DFT results

WC run on KNbO3 in P4mm, -0.75% uniaxial strain along [110] finished: energy difference ΔE with respect to the unstrained lattice = 0.585 meV atom⁻¹, axial stress under uniaxial loading (tensile positive) = -1.944 GPa
SevenNet-l3i5 (machine-learned potential) run on PbSnSTe in Pmm2, +1% biaxial (001) strain at constant perpendicular cell length finished: energy difference ΔE with respect to the unstrained lattice = 1.454 meV atom⁻¹, average in-plane stress (tensile positive) = 0.712 GPa
PET-MAD-S 1.6 (machine-learned potential) run on Nb2CN in Imm2, biaxial ε∥ = +1.5%, (010) plane finished: energy difference ΔE with respect to the unstrained lattice = 8.705 meV atom⁻¹, average in-plane stress (tensile positive) = 8.007 GPa
PET-OMat-S (machine-learned potential) run on Pb3S2Se in I4/mmm, biaxial ε∥ = +1%, (001) plane finished: energy difference ΔE with respect to the unstrained lattice = 2.204 meV atom⁻¹, average in-plane stress (tensile positive) = 1.228 GPa
PET-OMat-S (machine-learned potential) run on Ti2RuAl3 in I-4m2, biaxial ε∥ = +2.4%, (001) plane finished: energy difference ΔE with respect to the unstrained lattice = 9.465 meV atom⁻¹, average in-plane stress (tensile positive) = 3.869 GPa
SevenNet-l3i5 (machine-learned potential) run on rocksalt ScN in Fm-3m, [110] axis strained by -2.4%, remaining dimensions unchanged finished: energy difference ΔE with respect to the unstrained lattice = 8.444 meV atom⁻¹, axial stress under uniaxial loading (tensile positive) = -10.10 GPa
PBE run on InGaAlSb3 in P3m1, [1-100], [0001] shear strain component = +6.75% finished: energy difference ΔE with respect to the unstrained lattice = 10.21 meV atom⁻¹, tangential stress = 1.546 GPa
PET-OMat-S (machine-learned potential) run on CoAgAl2 in P4/mmm, biaxial ε∥ = -3%, (001) plane finished: energy difference ΔE with respect to the unstrained lattice = 10.93 meV atom⁻¹, average in-plane stress (tensile positive) = -3.675 GPa
GFN1-xTB (tight binding) run on WMoS2Se2 in P3m1, [11-20] axis strained by +2%, remaining dimensions unchanged finished: energy difference ΔE with respect to the unstrained lattice = 3.554 meV atom⁻¹, axial stress under uniaxial loading (tensile positive) = 3.040 GPa
r2SCAN run on In2GaPAs2 in P3m1, [0001] axis strained by +3%, remaining dimensions unchanged finished: energy difference ΔE with respect to the unstrained lattice = 9.024 meV atom⁻¹, axial stress under uniaxial loading (tensile positive) = 3.694 GPa
SevenNet-l3i5 (machine-learned potential) run on TiMoN in I41md, -0.8% biaxial strain in the (001) plane finished: energy difference ΔE with respect to the unstrained lattice = 2.301 meV atom⁻¹, average in-plane stress (tensile positive) = -3.864 GPa
SevenNet-l3i5+D3(BJ) (machine-learned potential) run on ordered Na0.75Li0.25S in P-3m1, biaxial ε∥ = +1.2%, (0001) plane finished: energy difference ΔE with respect to the unstrained lattice = 1.235 meV atom⁻¹, average in-plane stress (tensile positive) = 0.822 GPa
PBE run on Pb3Sn3STe5 in Pmmm, under uniaxial strain of -0.75% in the [001] direction finished: energy difference ΔE with respect to the unstrained lattice = 0.284 meV atom⁻¹, axial stress under uniaxial loading (tensile positive) = -0.372 GPa
PBE run on FeCoSi in P-3m1, biaxial ε∥ = -1.2%, (0001) plane (remark: doubtful) finished: energy difference ΔE with respect to the unstrained lattice = 4.959 meV atom⁻¹
PET-OMAD-S (machine-learned potential) run on CaPd2Ge2 in I4/mmm, +3% biaxial strain in the (001) plane finished: energy difference ΔE with respect to the unstrained lattice = 9.518 meV atom⁻¹, average in-plane stress (tensile positive) = 2.648 GPa
rigid-ion Morse (force field) run on ZnSc2O4 spinel, biaxial ε∥ = -1%, (001) plane finished: energy difference ΔE with respect to the unstrained lattice = 1.923 meV atom⁻¹, average in-plane stress (tensile positive) = -2.627 GPa
SevenNet-l3i5 (machine-learned potential) run on Ca2AlTaO6 in I4/m, -3% uniaxial strain along [100], other dimensions held finished: energy difference ΔE with respect to the unstrained lattice = 9.180 meV atom⁻¹, axial stress under uniaxial loading (tensile positive) = -8.673 GPa
SevenNet-0 (machine-learned potential) run on WMo in Cmme, -1.6% biaxial strain in the (001) plane finished: energy difference ΔE with respect to the unstrained lattice = 6.099 meV atom⁻¹, average in-plane stress (tensile positive) = -4.286 GPa
LDA run on Pb2Sn4S3Se3 in Pm, under uniaxial strain of -1.5% in the [001] direction finished: energy difference ΔE with respect to the unstrained lattice = 0.945 meV atom⁻¹, axial stress under uniaxial loading (tensile positive) = -0.836 GPa
PET-OMat-S+D3(BJ) (machine-learned potential) run on H4MgZnO4 in C2/m, under uniaxial strain of -0.75% in the [010] direction finished: energy difference ΔE with respect to the unstrained lattice = 0.194 meV atom⁻¹, axial stress under uniaxial loading (tensile positive) = -1.031 GPa
rigid-ion Morse (force field) run on Ba3Ti2SnO9 in Cmmm, biaxial ε∥ = -1%, (001) plane finished: energy difference ΔE with respect to the unstrained lattice = 2.093 meV atom⁻¹, average in-plane stress (tensile positive) = -2.590 GPa
SevenNet-l3i5 (machine-learned potential) run on MnBi in P63/mmc, +1.2% biaxial strain in the (0001) plane finished: energy difference ΔE with respect to the unstrained lattice = 1.561 meV atom⁻¹, average in-plane stress (tensile positive) = 0.890 GPa
PBE run on wurtzite AlSb in P6_3mc, biaxial ε∥ = -2.4%, (11-20) plane finished: energy difference ΔE with respect to the unstrained lattice = 11.43 meV atom⁻¹, average in-plane stress (tensile positive) = -2.512 GPa
PET-OMAD-S (machine-learned potential) run on ordered Mg0.5Zn0.5O in P-4m2, [100], [001] shear strain component = +3.6% finished: energy difference ΔE with respect to the unstrained lattice = 3.126 meV atom⁻¹, tangential stress = 2.331 GPa